[GGA-PBEsol] titanium atom replacing aluminum at the Σ3 [1-10](111) symmetric tilt grain boundary in RuAl of CsCl type, 1 solute atom per 0.62 nm² (remark: not checked against measurements): minimum segregation energy over all sites, relative to a substitutional site in bulk RuAl (negative if bound) = 0.25 eV